DFT results

Q: What does r2SCAN+U give for La5Mo2O12 (P1, No. 1)?
A: The C24 is 5.7 GPa, the C25 is 0.1 GPa, the C26 is -0.8 GPa, the C34 is 4.8 GPa, the C35 is 2.3 GPa and the C36 is -0.3 GPa.

Q: What does r2SCAN give for Gd3TaO7 (P-1, No. 2)?
A: The C24 is 3.1 GPa, the C25 is -3.5 GPa, the C26 is 18.8 GPa, the C34 is 23.9 GPa, the C35 is -10.6 GPa and the C36 is 8.7 GPa.

Task: estimate the r2SCAN result for Co3Ni5 (Pmm2).
Answer: C44 78.9 GPa, C55 61.3 GPa and C66 71.0 GPa

Q: What does r2SCAN give for NdCuW2O8 (P-1, No. 2)?
A: The C45 is -16.5 GPa, the C46 is -3.5 GPa and the C56 is 7.3 GPa.